Calculated properties

| Compound | Space group | System | Functional | Remark | Result |
|---|---|---|---|---|---|
| amorphous In-Ga-Zn oxide (In:Ga:Zn = 1:1:2) | - | Zn atom (bonded to 5 O; 2.81 Å from the defect) at interstitial H (charge +1; as a hydroxyl; nearest metals Zn at 2.4 Å, Zn at 2.6 Å, Zn at 2.8 Å, Ga at 2.9 Å and In at 3.0 Å) | LAK on r²SCAN geometries | such values missed their lab check; a learned potential made the glass; includes a lasting rearrangement of the glass | C_Q (e²qQ/h) of ⁶⁷Zn 28.3 MHz |
| amorphous oxide with a metal composition of In:Ga:Zn = 3:1:2 | - | Zn atom (bonded to 5 O; to 6 O without the defect; 3.68 Å from the defect) at an O vacancy holding two H (charge +2; as one H on metal and a hydroxyl; the missing O was bonded to 1 In and 2 Zn; nearest metals Zn at 1.9 Å, Zn at 2.0 Å, In at 2.1 Å, In at 3.3 Å and Ga at 3.4 Å) | r2SCAN | such values missed their lab check; a learned potential made the glass | C_Q (e²qQ/h) of ⁶⁷Zn 14.9 MHz; quadrupole asymmetry parameter η 0.27 |
| amorphous In-Zn oxide (In:Zn = 1:3) | - | O atom (bonded to 4 Zn; 3.81 Å from the defect) at an O vacancy (charge 0; the missing O was bonded to 1 In and 3 Zn; nearest metals In at 1.7 Å, Zn at 1.8 Å, Zn at 2.1 Å, Zn at 2.5 Å and In at 3.3 Å) | r2SCAN | such values missed their lab check; a learned potential made the glass; it may ionize in a larger cell | ¹⁷O quadrupolar coupling constant C_Q 1.34 MHz; quadrupole asymmetry parameter η 0.25 |
| gas-phase oxidative addition MoCp2 + N2H4 → Mo(NH2)2Cp2 | - | - | ωB97X-D3(BJ) | - | reaction entropy ΔSr (298 K, 1 bar) -189.3 J/(mol K); zero-point energy correction to the reaction enthalpy 7.2 kJ mol⁻¹ |
| O dangling bond (backed by one Al and one H) with Cl in place of the O near the interface of amorphous Al2O3 on monolayer WSe2 | - | within non-crystalline Al2O3, 0.8 Å from interface no. 2 | HISS | one site in one model; not checked against measurements | passivation reaction energy (negative if exothermic) exchanging atoms with Cl2 molecules and O2 molecules (Fermi level at mid-gap of monolayer WSe2) 0.98 eV |
| gaseous Al2Me6 | - | name: trimethylaluminium dimer | binary-encounter-Bethe (BEB) theory on G0W0 levels//ωB97X-D3(BJ) | not checked against measurements | peak position of the electron-impact ionization cross section 67 eV |
| A-La2O3 | - | chromium dopant on a lanthanum site, charge 0, spin 3/2, about Cs symmetry, nucleus: La with 7 O at 2.34 to 2.74 Å, 3.38 Å from the atom with the most spin, mean of 3 alike | HSE06 | - | net spin within the atom's Voronoi cell 0.002 electrons; atomic f spin population ρf (PAW sphere) 0.001 electrons |
| W(NtBu)2(NMe2)2 adsorbed on bare MgO(100) | - | associative (non-dissociative) adsorption at 0.57 nm⁻² | HSE06-D3//r²SCAN+rVV10 | not checked against measurements | adsorption energy (negative if bound) -2.18 eV |
| Si(100)-(2×1) surface with one NH2 and one H per dimer (all NH2 on the same side of the dimer row) | - | etch step (*Si)2(*SiH)Si(NH2) + H2O(g) → (*Si)2Si(NH2)(OH) + *SiH2 (H2O breaking the Si-Si dimer bond), periodic slab with a lateral area of 1.18 nm² | RPBE//r²SCAN+rVV10 | not checked against measurements | E_ads = E(surface + reactant) − E(surface) − E(reactant) -0.22 eV; energy change on forming the product from the separated reactants -0.25 eV |
| amorphous In-Ga-Zn oxide (In:Ga:Zn = 3:2:1) | - | Ga atom (bonded to 4 O; 3.02 Å from the defect) at interstitial H (charge -1; as H on metal; nearest metals In at 1.8 Å, In at 2.2 Å, Ga at 3.0 Å, Zn at 3.6 Å and In at 3.7 Å) | r2SCAN | such values missed their lab check; a learned potential made the glass; usually not the lowest form at this charge; includes a lasting rearrangement of the glass | nuclear quadrupole coupling constant C_Q of ⁷¹Ga -22.5 MHz; quadrupole asymmetry parameter η 0.29 |
| α-cristobalite SiO2(101) with 2.4 OSiMe3 and 2.4 OH per nm² | - | band of the bend of OH bonded to Si (mixed with the Si-O stretch of OH bonded to Si; motion of the slab's own bonds; one mode per cell) at the reacting site before the step O-H* + SiMe3(NMe2) → O-SiMe3* + HNMe2, 1.6 nm² cell | PBEsol | not checked against measurements; one of several forms of this termination; less sure, as it couples to atoms that were held; rough, from few k-points | in-plane IR intensity per cell (x + y) 42 km/mol |
| interstitial-type H defect near the boundary of non-crystalline HfO2 on non-crystalline In2O3 | - | depth of 0.9 Å in amorphous In2O3 from interface 1, 1 O neighbor(s) in charge state +1, 2 In neighbor(s) in charge state -1 | HSE06 | one site in one model; its depth differs with its charge | M_tot (spin) for charge state -1 0.00 μ_B; shortest bond length of the H atom, to In, charge state -1 1.944 Å; IAO charge of the H atom, charge state -1 -0.20 e |
| a Ge dangling bond (backed by three Ge) near the interface of GeO2 on Ge(001) | - | 1.5 Å into the Ge from interface 2, total charge 0, reaction: Ge• + H2O → Ge-OH + H | HSE06 | one path at one site in one model; the end is hardly a minimum; not checked against measurements | EFS − EIS 1.68 eV |
| amorphous In-Ga mixed oxide with a molar In-to-Ga ratio of 1:2 | - | Ga atom (bonded to 4 O; 2.90 Å from the defect) at an O vacancy (charge +2; the missing O was bonded to 1 In and 2 Ga; nearest metals Ga at 2.0 Å, Ga at 2.3 Å, In at 2.5 Å, Ga at 2.9 Å and Ga at 3.1 Å) | r2SCAN | such values missed their lab check; a learned potential made the glass | nuclear quadrupole coupling constant C_Q of ⁷¹Ga 14.4 MHz; quadrupole asymmetry parameter η 0.63 |
| InGaZnO4 | P2/m | W on In's site next to a vacancy of In, Ga and Zn ordered in rows, charge -1, spin 1/2, on the In site with 6 O at a mean 2.19 Å and the In site with 6 O at a mean 2.19 Å, about C1 symmetry, nucleus: Zn with 4 O at 1.96 to 2.03 Å, 3.58 Å from the atom with the most spin | DD-PBE0 on HSE06 geometries | sensitive to the k-mesh; the isotropic part lacks core polarization | isotropic hyperfine coupling constant of ⁶⁷Zn 5.07 MHz; axial hyperfine parameter b(⁶⁷Zn) (where A∥ = a + 2b) 0.30 MHz |
| added helium atom in amorphous Ta36Si14N50 | - | ensemble average over cells | r²SCAN on a learned potential's geometries | a learned potential made the glass | mean jump length along the easiest percolating path 2.4 Å |